DFT results

We ran RPBE ΔSCF on r2SCAN+rVV10 geometries on a surface Ru atom (bonded to H and 9 Ru, and to Si of the adsorbate; 1.2 Å below the adsorbate-free surface's top heavy atom; one of 2 alike) beside reacted SiH3 (split into SiH2 (on O and Ru) and H (on Ru)) on Ru(0001), with a quarter layer of O in hcp hollows (2×2) (coverage 0.99 per nm²) (remark: its lab check passed, but had no case like this; other products may be lower) and found that its Ru 3d5/2 core-level binding energy (CLBE, Fermi-level reference, aligned to one measured peak) is 279.74 eV and its Ru 3d5/2 binding energy shift relative to the substrate peak is -0.26 eV.